monoclinic N3H12Zn5In2F15 [No. 5] | DFT-HSE06 | calculated Eg 4.35 eV